DFT results

With r2SCAN ΔSCF on r2SCAN+rVV10 geometries, we obtain for a surface Al atom (bonded to 5 O, and to O of the adsorbate; 1.9 Å below the adsorbate-free surface's top heavy atom) beside intact adsorbed acetylacetone (enol) on amorphous Al2O3 with 7.2 OH per nm² (coverage 0.90 per nm²) (remark: one small patch, and a learned potential made the glass; the surface is metastable, as it has a lower form; its calibration, in a metal, may not carry over) an Al 2p3/2 core-level binding energy (CLBE, from the surface's pre-adsorption vacuum level, aligned to one measured peak) of 79.96 eV.